Relaxed structures from a DFT study of these cases:
- H2 adsorbed on β-Si3N4(0001) with 6.0 OH and 6.0 NH per nm², carrying the product of O-H* + Mo(C6H6)2 → O-Mo(C6H6)(C6H6·H)*
- the reaction Mo(C6H6)(C6H6·H)* + H2 → Mo(C6H6·H)(H2)* + C6H6 (with the co-reactant's H-H bond parted) on β-Si3N4(0001) with 6.0 OH and 6.0 NH per nm², carrying the product of O-H* + Mo(C6H6)2 → O-Mo(C6H6)(C6H6·H)*
- the reaction Mo(C6H6)(C6H6·H)* + H2 → MoH(C6H6)* + C6H6·H2 on β-Si3N4(0001) with 6.0 OH and 6.0 NH per nm², carrying the product of O-H* + Mo(C6H6)2 → O-Mo(C6H6)(C6H6·H)*
- the reaction Mo(C6H6)(C6H6·H)* + H2 → MoH(C6H6)(C6H6·H)* + H* (with that H on an atom that held the fragment) on β-Si3N4(0001) with 6.0 OH and 6.0 NH per nm², carrying the product of O-H* + Mo(C6H6)2 → O-Mo(C6H6)(C6H6·H)*

They can include metastable forms and reference structures, such as a clean host or a free molecule. Learned potentials proposed many of the starting structures, and made any amorphous part.

A slab (C6H42MoN60O9Si45), relaxed in r2SCAN+rVV10 with the first 60 atoms held:
163
Lattice="13.1581 0 0 -6.5791 11.3953 0 0 0 30" pbc="T T F"
H 10.907 0.976 6
H 6.859 1.361 6
H 1.971 1.461 6
H 4.328 4.775 6
H 0.28 5.159 6
H 8.55 5.26 6
H -2.251 8.573 6
H 6.859 8.958 6
H 1.971 9.058 6
H 4.546 1.866 6.36
H -0.657 2.727 6.36
H 9.268 3.005 6.359
H -2.033 5.664 6.36
H 5.922 6.525 6.36
H 2.69 6.803 6.359
H 4.546 9.463 6.36
H -0.657 10.323 6.36
H -3.89 10.602 6.359
N 8.772 0 7.197
Si 10.487 0.212 7.197
Si 7.731 1.378 7.197
Si 1.52 2.207 7.197
N -0.203 2.392 7.197
N 4.609 2.426 7.197
N 8.752 2.779 7.197
N 2.193 3.798 7.197
Si 3.908 4.011 7.197
Si 1.152 5.177 7.197
Si 8.099 6.006 7.197
N -1.97 6.225 7.197
N 6.376 6.19 7.197
N 2.173 6.577 7.197
N -4.386 7.597 7.197
Si -2.672 7.809 7.197
Si 7.731 8.975 7.197
Si 1.52 9.804 7.197
N -0.203 9.989 7.197
N 4.609 10.023 7.197
N -4.406 10.375 7.197
N 4.386 0 8.649
N 10.985 1.02 8.649
N 1.97 1.372 8.649
N 6.782 1.406 8.649
Si 5.059 1.591 8.649
Si -1.152 2.42 8.649
Si 9.251 3.586 8.649
N -2.193 3.798 8.649
N 4.406 4.818 8.649
N 0.203 5.205 8.649
N 8.549 5.171 8.649
Si -1.52 5.39 8.649
Si 5.427 6.218 8.649
Si 2.672 7.384 8.649
N 4.386 7.597 8.649
N -2.173 8.617 8.649
N 1.97 8.969 8.649
N 6.782 9.003 8.649
Si 5.059 9.188 8.649
Si -1.152 10.017 8.649
Si -3.908 11.183 8.649
N 8.772 0.002 10.123
Si 10.492 0.198 10.099
Si 7.739 1.392 10.1
Si 1.507 2.21 10.099
N -0.219 2.397 10.1
N 4.613 2.407 10.101
N 8.768 2.789 10.096
N 2.193 3.8 10.119
Si 3.914 3.995 10.098
Si 1.162 5.191 10.098
Si 8.083 6.007 10.097
N -1.965 6.21 10.1
N 6.357 6.192 10.1
N 2.187 6.591 10.101
N 8.77 7.595 10.117
Si -2.669 7.798 10.101
Si 7.738 8.987 10.097
Si 1.505 9.807 10.099
N -0.222 9.988 10.1
N 4.614 10.006 10.099
N -4.398 10.389 10.099
N 0.222 5.231 11.55
N 8.521 5.169 11.546
N 1.965 8.984 11.547
N 6.796 9.015 11.546
N 11 0.992 11.552
N 1.946 1.381 11.554
N 6.8 1.435 11.551
Si 5.078 1.58 11.564
Si -1.162 2.403 11.562
Si 9.249 3.601 11.558
N 4.417 4.789 11.551
Si -1.499 5.385 11.559
Si 5.414 6.2 11.563
Si 2.667 7.408 11.562
N -2.178 8.595 11.559
Si 5.078 9.182 11.562
Si -1.164 10 11.567
Si -3.917 11.2 11.564
N -2.188 3.798 11.657
N 4.388 7.594 11.664
N -2.198 11.393 11.655
N -0.146 10.018 12.927
Si 10.475 0.221 13.021
Si 7.731 1.357 13.019
Si 1.537 2.22 13.019
N -0.167 2.42 12.973
N 4.566 2.438 12.973
N 8.773 2.726 12.958
Si 3.891 4.016 13.017
Si 1.154 5.165 13.016
Si 8.111 6.006 13.013
N -2.018 6.232 12.969
N 6.407 6.205 12.974
N 2.181 6.539 12.971
Si -2.694 7.808 13.013
Si 7.728 8.952 13.013
Si 1.533 9.819 13.014
N 4.569 10.038 12.971
N -4.42 10.329 12.955
N 2.192 3.804 13.144
N 8.764 7.587 13.134
N 8.78 0.003 13.165
H 4.103 1.81 13.632
H 9.544 2.634 13.619
H -0.471 3.14 13.629
H -2.496 5.608 13.619
H 2.954 6.444 13.629
H 6.11 6.929 13.629
H 4.101 9.416 13.629
H -3.729 10.348 13.708
H -0.582 10.409 13.762
H 11.86 1.406 14.228
H 6.014 2.004 14.178
H 8.457 4.221 14.228
H 5.267 5.199 14.235
H -0.572 5.764 14.207
H 1.847 8.035 14.228
H 6.021 9.547 14.24
O 10.947 1.086 14.323
O 2.067 1.432 14.348
O 6.767 1.406 14.331
O 4.353 4.881 14.323
O 0.166 5.138 14.316
O 8.638 5.172 14.315
O 6.745 8.904 14.317
O 2.035 8.984 14.33
H 1.862 0.489 14.379
O -2.18 8.58 14.355
H -3.486 10.296 15.665
Mo -1.98 9.531 15.952
H 0.545 11.104 16.108
H 5.052 1.097 16.301
C -0.295 10.741 16.682
C 5.104 0.142 16.799
H 0.622 8.867 17.211
C -0.227 9.516 17.398
H 3.109 0.249 17.593
C -2.551 11.074 17.589
C -1.387 8.959 17.994
C -2.571 9.753 18.093
H -1.37 7.958 18.402
H -3.455 9.354 18.567

A slab (C6H42MoN60O9Si45), relaxed in r2SCAN+rVV10 with the first 60 atoms held:
163
Lattice="13.1581 0 0 -6.5791 11.3953 0 0 0 30" pbc="T T F"
H 10.907 0.976 6
H 6.859 1.361 6
H 1.971 1.461 6
H 4.328 4.775 6
H 0.28 5.159 6
H 8.55 5.26 6
H -2.251 8.573 6
H 6.859 8.958 6
H 1.971 9.058 6
H 4.546 1.866 6.36
H -0.657 2.727 6.36
H 9.268 3.005 6.359
H -2.033 5.664 6.36
H 5.922 6.525 6.36
H 2.69 6.803 6.359
H 4.546 9.463 6.36
H -0.657 10.323 6.36
H -3.89 10.602 6.359
N 8.772 0 7.197
Si 10.487 0.212 7.197
Si 7.731 1.378 7.197
Si 1.52 2.207 7.197
N -0.203 2.392 7.197
N 4.609 2.426 7.197
N 8.752 2.779 7.197
N 2.193 3.798 7.197
Si 3.908 4.011 7.197
Si 1.152 5.177 7.197
Si 8.099 6.006 7.197
N -1.97 6.225 7.197
N 6.376 6.19 7.197
N 2.173 6.577 7.197
N -4.386 7.597 7.197
Si -2.672 7.809 7.197
Si 7.731 8.975 7.197
Si 1.52 9.804 7.197
N -0.203 9.989 7.197
N 4.609 10.023 7.197
N -4.406 10.375 7.197
N 4.386 0 8.649
N 10.985 1.02 8.649
N 1.97 1.372 8.649
N 6.782 1.406 8.649
Si 5.059 1.591 8.649
Si -1.152 2.42 8.649
Si 9.251 3.586 8.649
N -2.193 3.798 8.649
N 4.406 4.818 8.649
N 0.203 5.205 8.649
N 8.549 5.171 8.649
Si -1.52 5.39 8.649
Si 5.427 6.218 8.649
Si 2.672 7.384 8.649
N 4.386 7.597 8.649
N -2.173 8.617 8.649
N 1.97 8.969 8.649
N 6.782 9.003 8.649
Si 5.059 9.188 8.649
Si -1.152 10.017 8.649
Si -3.908 11.183 8.649
N 8.772 0.002 10.122
Si 10.492 0.198 10.099
Si 7.738 1.391 10.101
Si 1.507 2.211 10.098
N -0.219 2.398 10.098
N 4.614 2.407 10.101
N 8.767 2.789 10.096
N 2.194 3.8 10.121
Si 3.916 3.994 10.099
Si 1.163 5.191 10.097
Si 8.082 6.006 10.097
N -1.964 6.211 10.1
N 6.357 6.192 10.101
N 2.187 6.591 10.101
N 8.77 7.595 10.118
Si -2.669 7.799 10.103
Si 7.738 8.986 10.097
Si 1.506 9.806 10.099
N -0.221 9.986 10.099
N 4.615 10.006 10.1
N -4.398 10.388 10.097
N 0.222 5.229 11.55
N 8.519 5.169 11.547
N 1.966 8.985 11.547
N 6.797 9.017 11.547
N 11.002 0.991 11.55
N 1.944 1.38 11.553
N 6.801 1.436 11.554
Si 5.079 1.578 11.563
Si -1.164 2.404 11.559
Si 9.248 3.601 11.557
N 4.418 4.786 11.554
Si -1.498 5.384 11.558
Si 5.413 6.199 11.564
Si 2.666 7.409 11.563
N -2.177 8.594 11.565
Si 5.078 9.182 11.562
Si -1.161 10 11.568
Si -3.915 11.201 11.558
N -2.197 11.391 11.645
N -2.19 3.798 11.654
N 4.388 7.593 11.664
N -0.145 10.015 12.929
Si 10.477 0.221 13.02
Si 7.733 1.358 13.023
Si 1.533 2.22 13.017
N -0.17 2.426 12.969
N 4.561 2.429 12.973
N 8.775 2.727 12.96
Si 3.891 4.01 13.02
Si 1.155 5.163 13.016
Si 8.11 6.007 13.012
N -2.017 6.228 12.969
N 6.406 6.209 12.974
N 2.181 6.535 12.968
Si -2.69 7.803 13.017
Si 7.733 8.954 13.011
Si 1.534 9.82 13.016
N 4.573 10.037 12.973
N -4.414 10.332 12.955
N 8.765 7.587 13.133
N 8.783 0.004 13.16
N 2.192 3.8 13.15
H 4.104 1.796 13.629
H 9.549 2.632 13.617
H -0.473 3.147 13.623
H -2.495 5.602 13.618
H 2.948 6.453 13.635
H 6.108 6.932 13.629
H 4.094 9.416 13.626
H -3.687 10.352 13.677
H -0.585 10.425 13.754
H 11.864 1.411 14.218
H 6.013 1.988 14.197
H 8.461 4.221 14.221
H 5.271 5.193 14.232
H -0.566 5.768 14.209
H 6.021 9.549 14.229
H 1.873 0.458 14.299
O 10.953 1.087 14.321
O 2.041 1.411 14.344
O 6.778 1.405 14.341
O 4.359 4.872 14.326
O 0.167 5.137 14.316
O 8.636 5.173 14.315
H 1.833 8.051 14.262
O 6.756 8.918 14.322
O 2.055 8.993 14.329
O -2.199 8.543 14.39
H -2.295 10.961 14.756
Mo -2.109 9.675 15.876
H 4.45 1.296 16.3
H 6.671 0.206 16.509
C 4.532 0.368 16.85
C -0.785 11.126 16.922
H 2.377 0.131 16.989
C -3.24 11.079 17.188
H 0.259 9.349 17.629
C -0.697 9.847 17.551
C -3.154 9.794 17.806
H -4.051 9.264 18.089
C -1.869 9.257 18.096
H -1.811 8.234 18.452

A slab (C12H50MoN60O9Si45), relaxed in r2SCAN+rVV10 with the first 60 atoms held:
177
Lattice="13.1581 0 0 -6.5791 11.3953 0 0 0 30" pbc="T T F"
H 10.907 0.976 6
H 6.859 1.361 6
H 1.971 1.461 6
H 4.328 4.775 6
H 0.28 5.159 6
H 8.55 5.26 6
H -2.251 8.573 6
H 6.859 8.958 6
H 1.971 9.058 6
H 4.546 1.866 6.36
H -0.657 2.727 6.36
H 9.268 3.005 6.359
H -2.033 5.664 6.36
H 5.922 6.525 6.36
H 2.69 6.803 6.359
H 4.546 9.463 6.36
H -0.657 10.323 6.36
H -3.89 10.602 6.359
N 8.772 0 7.197
Si 10.487 0.212 7.197
Si 7.731 1.378 7.197
Si 1.52 2.207 7.197
N -0.203 2.392 7.197
N 4.609 2.426 7.197
N 8.752 2.779 7.197
N 2.193 3.798 7.197
Si 3.908 4.011 7.197
Si 1.152 5.177 7.197
Si 8.099 6.006 7.197
N -1.97 6.225 7.197
N 6.376 6.19 7.197
N 2.173 6.577 7.197
N -4.386 7.597 7.197
Si -2.672 7.809 7.197
Si 7.731 8.975 7.197
Si 1.52 9.804 7.197
N -0.203 9.989 7.197
N 4.609 10.023 7.197
N -4.406 10.375 7.197
N 4.386 0 8.649
N 10.985 1.02 8.649
N 1.97 1.372 8.649
N 6.782 1.406 8.649
Si 5.059 1.591 8.649
Si -1.152 2.42 8.649
Si 9.251 3.586 8.649
N -2.193 3.798 8.649
N 4.406 4.818 8.649
N 0.203 5.205 8.649
N 8.549 5.171 8.649
Si -1.52 5.39 8.649
Si 5.427 6.218 8.649
Si 2.672 7.384 8.649
N 4.386 7.597 8.649
N -2.173 8.617 8.649
N 1.97 8.969 8.649
N 6.782 9.003 8.649
Si 5.059 9.188 8.649
Si -1.152 10.017 8.649
Si -3.908 11.183 8.649
N 8.774 0.003 10.118
Si 10.494 0.2 10.098
Si 7.739 1.389 10.1
Si 1.504 2.208 10.099
N -0.221 2.399 10.1
N 4.614 2.406 10.101
N 8.767 2.787 10.095
N 2.192 3.798 10.124
Si 3.914 3.993 10.098
Si 1.161 5.191 10.099
Si 8.083 6.008 10.092
N -1.965 6.213 10.101
N 6.357 6.192 10.099
N 2.189 6.589 10.1
N 8.767 7.596 10.116
Si -2.671 7.802 10.111
Si 7.738 8.987 10.097
Si 1.511 9.807 10.097
N -0.218 9.99 10.103
N 4.618 10.008 10.099
N -4.399 10.388 10.098
N 8.521 5.166 11.536
N 1.995 8.991 11.538
N 11 0.994 11.551
N 1.936 1.373 11.552
N 6.799 1.422 11.554
Si 5.078 1.574 11.563
Si -1.165 2.41 11.562
Si 9.252 3.599 11.553
N 4.415 4.789 11.551
N 0.223 5.236 11.554
Si -1.5 5.399 11.566
Si 5.414 6.198 11.56
Si 2.674 7.409 11.558
N -2.193 8.596 11.571
N 6.798 9.027 11.55
Si 5.077 9.184 11.562
Si -1.165 9.987 11.568
Si -3.912 11.198 11.559
N -2.198 11.388 11.649
N -2.188 3.807 11.658
N 4.394 7.593 11.662
N 8.778 2.719 12.949
N -0.154 9.955 12.931
Si 10.468 0.22 13.016
Si 7.727 1.355 13.025
Si 1.532 2.219 13.017
N -0.171 2.431 12.971
N 4.56 2.436 12.965
Si 3.89 4.014 13.016
Si 1.157 5.168 13.019
Si 8.114 6.006 12.995
N -2.012 6.244 12.986
N 6.408 6.206 12.97
N 2.19 6.537 12.966
Si 7.735 8.949 13.01
Si 1.528 9.81 13.007
N 4.572 10.038 12.975
N -4.396 10.328 12.975
N 8.764 7.583 13.135
Si -2.677 7.842 13.075
N 2.191 3.8 13.162
N 2.192 11.39 13.152
H 4.103 1.814 13.631
H 9.548 2.627 13.611
H -0.473 3.154 13.624
H -2.519 5.606 13.599
H 2.959 6.457 13.63
H 6.11 6.934 13.62
H 4.089 9.414 13.622
H -3.6 10.194 13.603
H -0.683 9.772 13.782
H 1.894 0.401 14.142
H -0.592 5.766 14.149
H 11.85 1.408 14.223
H 6.042 2.043 14.214
H 8.461 4.198 14.176
H 5.285 5.194 14.202
H 1.849 8.033 14.238
H 6.014 9.544 14.222
O 10.938 1.086 14.32
O 2.038 1.354 14.307
O 4.374 4.872 14.319
O 0.16 5.163 14.314
O 8.636 5.15 14.287
O 6.755 8.92 14.322
O 2.033 8.983 14.327
O 6.791 1.44 14.35
O -2.238 8.707 14.352
H 4.57 0.104 14.914
H 0.216 10.51 15.585
H -2.399 6.312 15.733
H 8.392 7.223 15.674
H 4.223 7.075 15.754
H 4.052 7.8 15.771
C -1.845 11.36 15.982
C -0.646 10.43 16.231
H -4.071 11.096 16.334
H 4.963 0.941 16.431
Mo -2.147 8.956 16.424
C -2.794 6.916 16.544
C 8.965 7.237 16.588
C -3.093 10.787 16.681
C -0.505 9.959 17.567
H -1.047 6.741 17.839
C -2.076 7.084 17.791
C 8.336 7.514 17.775
H 7.281 7.765 17.758
H 0.42 9.491 17.882
C -2.898 10.339 18.026
C -1.61 9.968 18.449
H -3.742 10.148 18.678
C -2.808 7.151 19.017
C -4.15 7.388 19.023
H -1.506 9.495 19.417
H 8.456 7.472 19.95
H -2.269 7.026 19.95

A slab (C12H50MoN60O9Si45), relaxed in r2SCAN+rVV10 with the first 60 atoms held:
177
Lattice="13.1581 0 0 -6.5791 11.3953 0 0 0 30" pbc="T T F"
H 10.907 0.976 6
H 6.859 1.361 6
H 1.971 1.461 6
H 4.328 4.775 6
H 0.28 5.159 6
H 8.55 5.26 6
H -2.251 8.573 6
H 6.859 8.958 6
H 1.971 9.058 6
H 4.546 1.866 6.36
H -0.657 2.727 6.36
H 9.268 3.005 6.359
H -2.033 5.664 6.36
H 5.922 6.525 6.36
H 2.69 6.803 6.359
H 4.546 9.463 6.36
H -0.657 10.323 6.36
H -3.89 10.602 6.359
N 8.772 0 7.197
Si 10.487 0.212 7.197
Si 7.731 1.378 7.197
Si 1.52 2.207 7.197
N -0.203 2.392 7.197
N 4.609 2.426 7.197
N 8.752 2.779 7.197
N 2.193 3.798 7.197
Si 3.908 4.011 7.197
Si 1.152 5.177 7.197
Si 8.099 6.006 7.197
N -1.97 6.225 7.197
N 6.376 6.19 7.197
N 2.173 6.577 7.197
N -4.386 7.597 7.197
Si -2.672 7.809 7.197
Si 7.731 8.975 7.197
Si 1.52 9.804 7.197
N -0.203 9.989 7.197
N 4.609 10.023 7.197
N -4.406 10.375 7.197
N 4.386 0 8.649
N 10.985 1.02 8.649
N 1.97 1.372 8.649
N 6.782 1.406 8.649
Si 5.059 1.591 8.649
Si -1.152 2.42 8.649
Si 9.251 3.586 8.649
N -2.193 3.798 8.649
N 4.406 4.818 8.649
N 0.203 5.205 8.649
N 8.549 5.171 8.649
Si -1.52 5.39 8.649
Si 5.427 6.218 8.649
Si 2.672 7.384 8.649
N 4.386 7.597 8.649
N -2.173 8.617 8.649
N 1.97 8.969 8.649
N 6.782 9.003 8.649
Si 5.059 9.188 8.649
Si -1.152 10.017 8.649
Si -3.908 11.183 8.649
N 8.774 0.003 10.118
Si 10.495 0.196 10.098
Si 7.739 1.389 10.1
Si 1.502 2.205 10.098
N -0.222 2.396 10.1
N 4.615 2.41 10.104
N 8.767 2.788 10.094
N 2.189 3.795 10.126
Si 3.909 3.995 10.099
Si 1.159 5.189 10.096
Si 8.089 6.01 10.092
N -1.962 6.216 10.1
N 6.36 6.185 10.1
N 2.185 6.588 10.096
N 8.768 7.6 10.113
Si -2.671 7.803 10.111
Si 7.736 8.987 10.1
Si 1.51 9.808 10.096
N -0.218 9.994 10.102
N 4.619 10.005 10.101
N -4.399 10.389 10.097
Si 9.254 3.602 11.55
N 0.218 5.23 11.549
N 8.56 5.18 11.526
Si 2.674 7.409 11.549
N 1.994 8.991 11.536
N 10.999 0.99 11.552
N 1.936 1.37 11.552
N 6.799 1.422 11.554
Si 5.08 1.577 11.565
Si -1.168 2.405 11.561
N 4.391 4.799 11.556
Si -1.505 5.397 11.563
Si 5.422 6.195 11.565
N -2.189 8.598 11.57
N 6.798 9.022 11.553
Si 5.079 9.176 11.566
Si -1.164 9.99 11.568
Si -3.913 11.191 11.561
N -2.185 3.803 11.658
N 4.391 7.587 11.659
N -2.198 11.392 11.654
N 8.779 2.719 12.943
N 6.435 6.155 12.927
N -0.151 9.956 12.931
Si 10.468 0.215 13.017
Si 7.731 1.356 13.024
Si 1.525 2.209 13.014
N -0.176 2.423 12.973
N 4.563 2.445 12.971
Si 3.883 4.017 13.005
Si 1.149 5.164 13.008
Si 8.12 6.002 12.99
N -2.001 6.244 12.99
N 2.18 6.535 12.956
Si 7.725 8.932 13.021
Si 1.53 9.808 13.006
N 4.572 10.035 12.975
N -4.399 10.319 12.972
N 8.773 7.579 13.136
Si -2.673 7.842 13.073
N 2.181 3.793 13.168
N 2.192 11.388 13.155
H 4.096 1.817 13.625
H 9.542 2.641 13.614
H -0.479 3.147 13.624
H -2.525 5.608 13.593
H 2.957 6.468 13.608
H 4.106 9.411 13.633
H -3.604 10.187 13.601
H 5.97 6.388 13.796
H -0.682 9.765 13.779
H 1.9 0.393 14.138
H -0.6 5.761 14.136
H 11.85 1.4 14.222
H 6.056 2.064 14.206
H 8.438 4.214 14.206
H 1.828 8.025 14.224
H 6.034 9.565 14.246
O 10.939 1.079 14.323
O 2.038 1.348 14.307
O 6.793 1.447 14.349
O 4.363 4.912 14.31
O 0.161 5.167 14.313
O 8.65 5.159 14.291
O 6.775 8.945 14.349
O 2.029 8.971 14.324
O -2.226 8.704 14.353
H 4.594 0.107 14.911
H 3.841 4.735 15.098
H 0.232 10.495 15.577
H -2.403 6.314 15.726
H 8.399 7.248 15.663
C -1.822 11.362 15.979
H 1.895 6.035 16.104
C -0.629 10.422 16.225
H -4.049 11.103 16.33
H 4.998 0.941 16.427
H 2.463 6.42 16.397
Mo -2.137 8.956 16.418
C -2.795 6.918 16.539
C -4.189 7.254 16.58
C -3.071 10.794 16.677
C -0.488 9.949 17.561
H 7.291 7.81 17.746
H -1.05 6.73 17.836
C -2.077 7.081 17.786
C 8.341 7.54 17.766
H 0.435 9.476 17.873
C -2.879 10.342 18.022
C -1.592 9.964 18.444
H -3.724 10.156 18.675
C -2.809 7.156 19.012
C -4.149 7.407 19.015
H -1.49 9.49 19.412
H -2.273 7.026 19.946
H 8.457 7.498 19.941

A slab (C12H48MoN60O9Si45), relaxed in r2SCAN+rVV10 with the first 60 atoms held:
175
Lattice="13.1581 0 0 -6.5791 11.3953 0 0 0 30" pbc="T T F"
H 10.907 0.976 6
H 6.859 1.361 6
H 1.971 1.461 6
H 4.328 4.775 6
H 0.28 5.159 6
H 8.55 5.26 6
H -2.251 8.573 6
H 6.859 8.958 6
H 1.971 9.058 6
H 4.546 1.866 6.36
H -0.657 2.727 6.36
H 9.268 3.005 6.359
H -2.033 5.664 6.36
H 5.922 6.525 6.36
H 2.69 6.803 6.359
H 4.546 9.463 6.36
H -0.657 10.323 6.36
H -3.89 10.602 6.359
N 8.772 0 7.197
Si 10.487 0.212 7.197
Si 7.731 1.378 7.197
Si 1.52 2.207 7.197
N -0.203 2.392 7.197
N 4.609 2.426 7.197
N 8.752 2.779 7.197
N 2.193 3.798 7.197
Si 3.908 4.011 7.197
Si 1.152 5.177 7.197
Si 8.099 6.006 7.197
N -1.97 6.225 7.197
N 6.376 6.19 7.197
N 2.173 6.577 7.197
N -4.386 7.597 7.197
Si -2.672 7.809 7.197
Si 7.731 8.975 7.197
Si 1.52 9.804 7.197
N -0.203 9.989 7.197
N 4.609 10.023 7.197
N -4.406 10.375 7.197
N 4.386 0 8.649
N 10.985 1.02 8.649
N 1.97 1.372 8.649
N 6.782 1.406 8.649
Si 5.059 1.591 8.649
Si -1.152 2.42 8.649
Si 9.251 3.586 8.649
N -2.193 3.798 8.649
N 4.406 4.818 8.649
N 0.203 5.205 8.649
N 8.549 5.171 8.649
Si -1.52 5.39 8.649
Si 5.427 6.218 8.649
Si 2.672 7.384 8.649
N 4.386 7.597 8.649
N -2.173 8.617 8.649
N 1.97 8.969 8.649
N 6.782 9.003 8.649
Si 5.059 9.188 8.649
Si -1.152 10.017 8.649
Si -3.908 11.183 8.649
N 8.773 0.001 10.117
Si 10.492 0.197 10.097
Si 7.737 1.387 10.1
Si 1.504 2.208 10.096
N -0.221 2.397 10.097
N 4.615 2.406 10.101
N 8.762 2.788 10.094
N 2.193 3.797 10.123
Si 3.915 3.993 10.097
Si 1.164 5.191 10.094
Si 8.085 6.009 10.095
N -1.966 6.216 10.093
N 6.359 6.193 10.098
N 2.19 6.59 10.099
N 8.769 7.598 10.124
Si -2.668 7.807 10.126
Si 7.738 8.986 10.099
Si 1.508 9.805 10.099
N -0.22 9.988 10.107
N 4.621 10.008 10.1
N -4.398 10.387 10.096
N 10.997 0.991 11.55
N 1.935 1.372 11.549
Si 9.247 3.6 11.55
N 4.416 4.79 11.55
N 0.221 5.236 11.542
N 8.518 5.168 11.543
Si -1.501 5.392 11.546
N 1.995 8.993 11.541
N 6.798 1.418 11.556
Si 5.077 1.572 11.562
Si -1.17 2.407 11.555
N -2.192 3.803 11.643
Si 5.414 6.2 11.559
Si 2.674 7.412 11.556
N -2.188 8.587 11.601
N 6.801 9.024 11.556
Si 5.08 9.184 11.563
Si -1.165 9.982 11.579
Si -3.911 11.196 11.556
N -2.197 11.387 11.645
N 4.394 7.594 11.661
N 8.781 2.718 12.949
Si 10.462 0.218 13.014
Si 7.725 1.356 13.028
Si 1.525 2.225 13.006
N -0.177 2.438 12.962
N 4.559 2.436 12.963
Si 3.889 4.015 13.013
Si 1.156 5.168 13.004
Si 8.111 6.013 13.004
N -2.026 6.215 12.964
N 6.406 6.216 12.97
N 2.189 6.537 12.962
Si 7.742 8.943 13.018
Si 1.52 9.806 13.015
N -0.164 9.941 12.953
N 4.569 10.037 12.976
N -4.389 10.323 12.97
Si -2.657 7.827 13.129
N 2.189 3.804 13.154
N 8.773 7.581 13.167
N 2.186 11.388 13.153
H -2.569 5.556 13.519
H 4.107 1.813 13.632
H 9.556 2.618 13.604
H -0.478 3.164 13.612
H 2.962 6.443 13.62
H 6.108 6.946 13.616
H 4.083 9.414 13.621
H -3.588 10.184 13.588
H -0.691 9.605 13.766
H 1.887 0.416 14.133
H 8.446 4.181 14.148
H -0.624 5.75 14.07
H 11.846 1.413 14.21
H 6.033 2.047 14.207
H 5.273 5.205 14.207
H 1.839 8.027 14.235
H 6.01 9.559 14.197
O 10.936 1.088 14.315
O 2.016 1.369 14.302
O 4.363 4.878 14.318
O 8.61 5.133 14.293
O 0.14 5.168 14.282
O 6.751 8.939 14.322
O 2.033 8.975 14.329
O 6.792 1.457 14.353
O -2.17 8.612 14.433
H -2.127 11.181 14.459
H -2.316 5.84 15.304
C -2.14 11.327 15.54
H -0.004 10.644 15.565
H 4.43 1.021 15.708
H -4.273 10.578 15.65
C -0.925 10.673 16.13
C -3.324 10.645 16.166
C -2.288 6.319 16.266
H -0.119 6.325 16.338
H 8.711 6.534 16.298
Mo -2.204 8.615 16.672
C -1.034 6.636 16.821
C -3.519 6.757 16.801
C -3.341 10.42 17.536
C -0.884 10.382 17.475
H 0.051 10.132 17.961
C -1.018 7.32 18.066
C -3.488 7.417 18.058
H -4.265 10.234 18.07
C -2.099 10.299 18.217
H -4.409 7.712 18.542
H -0.08 7.535 18.56
C -2.249 7.562 18.73
H -2.073 10.146 19.284
H -2.233 8.053 19.693
